First-principles data

When an atomically thin sheet of ordered SnPtS3.5Se0.5 [Cm, monoclinic] (1 layer) is calculated with r2SCAN+D3(BJ), the E_form is -0.48 eV per atom.
When the (001) surface of Li4RhH4 [I4/m] (6.0 Å film) is calculated with DFT (PBEsol), the γ_surf is 0.73 J m⁻².
We ran DFT (PBEsol) on a neutral O vacancy (site 2 of 3) in Al2O3 [R3m] (35-atom cell, O-rich) and found that its ΔEf is 6.71 eV.
We ran DFT-LDA on Ga4SbAs3 [P-43m] and found that its maximum zone-centre vibrational frequency of the computational cell is 258.5 1/cm and its energy relative to the composition-weighted average of GaSb and GaAs in their F-43m forms is 24.98 meV atom⁻¹.
We ran DFT (PBE) on Zr2Ni [I4/mcm] and found that its D(E) averaged from about 0.4 eV below to about 0.4 eV above EF is 1.038 states/eV per atom.
We ran HSE06@PBE on a (111)-oriented surface of cubic PtK2Br6 (5.8 Å film) and found that its calculated minimum direct energy gap is 2.670 eV.
We ran PET-OMat-S (machine-learned potential) on CoTiSi [P-62m, hexagonal] and found that its E_form is -0.78 eV per atom.
When a (11-20)-oriented surface of CuAgClBr [P3m1, trigonal] (6.0 Å film) is calculated with DFT (PBEsol), the γ_surf is 0.04 J m⁻².
We ran HSE06@PBE on Zn2SSe [P3m1] and found that its calculated minimum direct energy gap is 2.626 eV.
When ZnCd3S2Se2 [Pm] is calculated with DFT (PBE), the mean atomic volume is 26.3 Å^3/atom.
We ran HSE06 hybrid DFT on ordered WSe0.25Te1.75 [Cm, monoclinic] (remark: doubtful: the step to a band edge, which was taken from another method's bands, may not hold here) and found that its calculated widest band gap in the vicinity of the Fermi level is 1.275 eV and its calculated energy separation between the highest filled and lowest empty states is 1.275 eV.
We ran DFT (PBEsol) on a (001)-oriented surface of ordered Ge0.4Si0.6 [C2/m, monoclinic] (5.3 Å film, hydrogen-capped) and found that its surface energy referenced to the bulk and molecular H2 is 0.391 J m⁻².
When an aluminum atom occupying a silicon lattice site in CrSiTe3 [R-3, rhombohedral] (1 in 6) is calculated with DFT-LDA (remark: doubtful: the moment doesn't fit the electron count, so bands are partly filled on this k-mesh), the total magnetic moment per cell is 17.96 Bohr magnetons and the maximum site-projected spin moment is 3.517 Bohr magnetons.
We ran DFT (PBEsol) on neutral copper on the platinum site in L11 CuPt (32-atom cell) and found that its mean radial displacement of the defect's first coordination shell (positive outward) is -0.026 Å and its largest host-atom relaxation distance is 0.030 Å.
When Sc2AlGaO6 [R3] is calculated with MACE-MPA-0 (machine-learned potential), the bulk modulus B0 is 183 GPa.
We ran DFT (PBE) on a (001)-oriented surface of Hf5Te4 [I4/m, tetragonal] (7.6 Å film) and found that its vacuum work function is 3.91 eV.
When a neutral Cu interstitial in BaClBr [P4/nmm] (24-atom cell) is calculated with DFT-LDA (remark: doubtful), the total magnetic moment per cell is 0.000 Bohr magnetons and the maximum site-projected spin moment is 0.000 Bohr magnetons.
When a (11-20)-oriented surface of ordered AlP0.5As0.5 [R3m, rhombohedral] (7.9 Å film) is calculated with rev-vdW-DF2, the calculated VBM–CBM gap is 1.29 eV.
When ordered InBr0.5I0.5 [C2/m, monoclinic] is calculated with DFT (PBE), the average electron effective mass is 0.19 m_0.
When a lithium atom occupying a palladium lattice site in L11 PtPd [R-3m, rhombohedral] (1 in 16) is calculated with DFT-LDA (remark: doubtful), the ΔE_sub is -1.44 eV.
We ran DFT (PBE) on HgNiRb3KO4 [Amm2, orthorhombic] and found that its E_form is -1.10 eV per atom.
When a (110)-oriented surface of Na2Te [Fm-3m, cubic] (15.5 Å film) is calculated with DFT (PBE), the EA is 2.66 eV.
We ran r2SCAN meta-GGA on Cl substituting for S in ThSiS [I4/mmm] (1 in 10) and found that its D(E) averaged from about 0.4 eV below to about 0.4 eV above EF is 0.234 states/eV per atom.
When a (110)-oriented surface of NiRu [P4/mmm, tetragonal] (10.9 Å film) is calculated with DFT (PBEsol), the calculated VBM–CBM gap is 0.00 eV.